Compound, Space group, Functional, E_form [eV/atom]
AuInRh2, #123, DFT-r2SCAN, -0.18
double perovskite Ba2MoNiO6, #225, r²SCAN+U, -2.49
(H3O)Ga(H5O2)F5·2H2O, #7, r²SCAN+rVV10, -1.53
AgRhZr4, #65, DFT-r2SCAN, -0.32
Ag2La6Ni, #14, DFT-r2SCAN, -0.14
Co8Ga3Mn4Si, #166, DFT-r2SCAN, -0.29
Ag3Al, Pmmn, DFT-r2SCAN, -0.03
TbMo6Se8, R-3, DFT-r2SCAN, -0.84